{"formula": "the gas-phase reaction MgPh2 → MgPh + Ph", "xc": "ωB97M(2)//PBE0-D3(BJ)", "remark": "not checked against measurements", "bond strength as the dissociation enthalpy at T = 298 K [kJ/mol]": 303.6}
{"formula": "amorphous Al2O3 on amorphous In3GaZn2O8", "case": "O atom (bonded to 1 Zn at 1.89 Å and 2 In at 2.02 to 2.03 Å; 7.1 Å into the amorphous In3GaZn2O8 from the interface) in a stack", "xc": "HSE06 ΔSCF", "remark": "atoms' shifts narrowly missed their lab check; one small model of the interface", "O 1s core-electron binding energy shift (ΔCEBE), with the a-In₃GaZn₂O₈ interior average set to zero [eV]": -1.09}
{"formula": "a-InGaZnO₄", "case": "O atom (neighbours Zn at 1.90 Å (which has 3 O), In at 2.05 Å (5 O), In at 2.23 Å (6 O); 2.97 Å from the defect) at an O vacancy (charge +1; the missing O was bonded to 1 Ga and 3 Zn; nearest metals Zn at 1.8 Å, Zn at 1.9 Å, Zn at 2.6 Å, Ga at 3.0 Å and In at 3.4 Å)", "xc": "r2SCAN", "remark": "a learned potential made the glass; this form is never the stable one in HSE06", "s contribution to the local spin moment in the PAW sphere [electrons]": 0.006, "p-orbital spin population in the atom's PAW sphere [electrons]": 0.083}
{"formula": "rutile (titanium dioxide)", "case": "Fᵢ", "xc": "DD-RSH-CAM", "remark": "a lower state may be missing; this method missed its lab check", "minimum stable charge q_min [e]": -1}
{"formula": "fluorinated monoclinic HfO2(-111), with 18.3 F per nm²", "case": "one impact of a neutral 25 eV Ar atom, incident along the normal, aimed at a point 0.1 Å from the highest Hf atom, on a line that passes 0.54 Å from F 1.8 Å above the top and 0.10 Å from Hf at the top, slab at 0 K, depths below the host's highest atom, negative above it", "xc": "r²SCAN molecular dynamics", "remark": "one trajectory, not a mean", "potential energy change at 204.3 fs [eV]": 9.32}
{"formula": "α-aluminum oxide", "sg": "R-3c", "case": "Na_Al, lowest-energy configuration for each charge state", "xc": "HSEsol", "remark": "the supercell may bias an open shell's anisotropy; not checked against measurements", "P_min (q = -1, E_F at VBM), lowest principal value of the elastic dipole tensor P_ij (P > 0 for expansion) [eV]": 9.4, "middle eigenvalue of the elastic dipole tensor, charge state -1, E_F at the valence band maximum (positive for lattice expansion) [eV]": 15.5, "most positive principal value of the elastic dipole tensor for charge state -1, Fermi level pinned at the VBM (positive for an expansive defect) [eV]": 20.4}
{"formula": "the gas-phase dissociation PF2Cl⁻ → PF2 + Cl⁻", "xc": "ωB97M-V//ωB97X-D3(BJ)", "remark": "not checked against measurements", "ΔE_diss(0 K) [eV]": 0.73}
{"formula": "interstitial H in amorphous In-Ga-Zn-O with an In:Ga:Zn atomic ratio of 10:1:1", "case": "site average", "xc": "HSE06", "remark": "a learned potential made the glass; not checked against measurements", "minimum single-hop proton migration barrier to another O, q = +1 [eV]": 0.71}